The (010) surface of Nb6I13F (space group Cmc21) was studied in r2SCAN+rVV10, where its surface energy equals 0.1 J/m2.